{"formula": "(CH3)3CNH2 adsorbed on Ru(0001)", "xc": "detailed balance with unit sticking on r²SCAN+rVV10//rev-vdW-DF2", "remark": "the same calculation in rev-vdW-DF2 missed its lab check on binding energies", "log10 of the desorption rate constant in s⁻¹ at 200 °C": 0.2, "log10 of the desorption rate constant in s⁻¹ at 300 °C": 3.1, "log10 of the desorption rate constant in s⁻¹ at 400 °C": 5.1}
{"formula": "AlHBr₂ on Al/Sc-terminated Al₃Sc(111)", "xc": "detailed balance with unit sticking on RPBE//rev-vdW-DF2", "remark": "the same calculation in rev-vdW-DF2 missed its lab check on binding energies; some starts fell apart, so it may be short-lived", "log10 of the desorption rate constant in s⁻¹ at 200 °C": 6.2, "log10 of the desorption rate constant in s⁻¹ at 300 °C": 7.9, "log10 of the desorption rate constant in s⁻¹ at 400 °C": 9.1}
{"formula": "Ir(CH2CHCH2)(CO)3 adsorbed on Ir(211)", "xc": "detailed balance with unit sticking on optB88-vdW//rev-vdW-DF2", "remark": "the same calculation in rev-vdW-DF2 missed its lab check on binding energies; some starts fell apart, so it may be short-lived", "log10 of the desorption rate constant in s⁻¹ at 200 °C": -20.8, "log10 of the desorption rate constant in s⁻¹ at 300 °C": -13.7, "log10 of the desorption rate constant in s⁻¹ at 400 °C": -8.7}
{"formula": "CH₃CHCH₂/NiSi₂(111) (Si-terminated)", "xc": "detailed balance with unit sticking on r²SCAN+rVV10//rev-vdW-DF2", "remark": "the same calculation in rev-vdW-DF2 missed its lab check on binding energies", "log10 of the desorption rate constant in s⁻¹ at 200 °C": 5.5, "log10 of the desorption rate constant in s⁻¹ at 300 °C": 7.6, "log10 of the desorption rate constant in s⁻¹ at 400 °C": 9.1}
{"formula": "CH3NH2 adsorbed on Al/Ir-terminated IrAl(110)", "xc": "detailed balance with unit sticking on r²SCAN+rVV10//rev-vdW-DF2", "remark": "the same calculation in rev-vdW-DF2 missed its lab check on binding energies", "log10 of the desorption rate constant in s⁻¹ at 200 °C": 3.9, "log10 of the desorption rate constant in s⁻¹ at 300 °C": 6.1, "log10 of the desorption rate constant in s⁻¹ at 400 °C": 7.6}
{"formula": "Mo((CH3)3CN)2(N(CH3)2)2 adsorbed on Mo/Si-terminated tetragonal MoSi2(110)", "xc": "detailed balance with unit sticking on rev-vdW-DF2", "remark": "this method missed its lab check on binding energies", "log10 of the desorption rate constant in s⁻¹ at 200 °C": -9.4, "log10 of the desorption rate constant in s⁻¹ at 300 °C": -3.6, "log10 of the desorption rate constant in s⁻¹ at 400 °C": 0.5}
{"formula": "CoCp2 adsorbed on Co/Si-terminated CoSi(100)", "xc": "detailed balance with unit sticking on r²SCAN+rVV10//rev-vdW-DF2", "remark": "the same calculation in rev-vdW-DF2 missed its lab check on binding energies; the energy of spin polarization is rev-vdW-DF2's; the slab's lower magnetic state isn't used", "log10 of the desorption rate constant in s⁻¹ at 200 °C": 4.8, "log10 of the desorption rate constant in s⁻¹ at 300 °C": 7.1, "log10 of the desorption rate constant in s⁻¹ at 400 °C": 8.6}
{"formula": "CH3Cl adsorbed on Si/Ti-terminated C54-TiSi2(131) (axes a < b < c)", "xc": "detailed balance with unit sticking on r²SCAN+rVV10//rev-vdW-DF2", "remark": "the same calculation in rev-vdW-DF2 missed its lab check on binding energies", "log10 of the desorption rate constant in s⁻¹ at 200 °C": 5.2, "log10 of the desorption rate constant in s⁻¹ at 300 °C": 6.8, "log10 of the desorption rate constant in s⁻¹ at 400 °C": 8.0}
{"formula": "CH₃NC(CH₃)NCH₂ on Al/Rh-terminated RhAl(110)", "xc": "detailed balance with unit sticking on optB88-vdW//rev-vdW-DF2", "remark": "the same calculation in rev-vdW-DF2 missed its lab check on binding energies", "log10 of the desorption rate constant in s⁻¹ at 200 °C": -7.7, "log10 of the desorption rate constant in s⁻¹ at 300 °C": -3.0, "log10 of the desorption rate constant in s⁻¹ at 400 °C": 0.2}
{"formula": "F atom adsorbed on the Al/Ni-terminated (110) surface of NiAl", "xc": "detailed balance with unit sticking on r²SCAN+rVV10//rev-vdW-DF2", "remark": "the same calculation in rev-vdW-DF2 missed its lab check on binding energies", "log10 of the desorption rate constant in s⁻¹ at 200 °C": -35.2, "log10 of the desorption rate constant in s⁻¹ at 300 °C": -26.6, "log10 of the desorption rate constant in s⁻¹ at 400 °C": -20.6}
{"formula": "POF₃/Rh(211)", "xc": "detailed balance with unit sticking on r²SCAN+rVV10//rev-vdW-DF2", "remark": "the same calculation in rev-vdW-DF2 missed its lab check on binding energies; some starts fell apart, so it may be short-lived; the slab's lower magnetic state isn't used", "log10 of the desorption rate constant in s⁻¹ at 200 °C": 6.0, "log10 of the desorption rate constant in s⁻¹ at 300 °C": 7.8, "log10 of the desorption rate constant in s⁻¹ at 400 °C": 9.1}
{"formula": "AlF/Al₃Ta(110) (Al-terminated)", "xc": "detailed balance with unit sticking on RPBE//rev-vdW-DF2", "remark": "the same calculation in rev-vdW-DF2 missed its lab check on binding energies", "log10 of the desorption rate constant in s⁻¹ at 200 °C": 3.4, "log10 of the desorption rate constant in s⁻¹ at 300 °C": 5.4, "log10 of the desorption rate constant in s⁻¹ at 400 °C": 6.8}